Calculated properties

the potassium magnesium gallium fluoride KMgGaF₆ (space group Imma) was studied in r²SCAN, where its energy separation between the two highest valence bands equals 0.00 eV.
Within HSE, C22H38F6MnN8O4P (space group P-1) is found to have a calculated E_gap of 3.08 eV.